Calculated properties

[HSE06 ΔSCF on r2SCAN+rVV10 geometries] surface-hydroxylated m-HfO2(-111) (2.3 OH_t and 2.3 OH_br per nm²), surface Hf atom (bonded to 6 O, and to Br of the adsorbate; 1.9 Å below the adsorbate-free surface's top heavy atom) beside intact adsorbed HBr, surface coverage 0.76 nm⁻² (remark: its lab check passed, but had no case like this; at best metastable, as a reacted form is lower; less sure for a transition metal in a compound): Hf 4f7/2 chemical shift referenced to the substrate's own Hf 4f7/2 line = 0.22 eV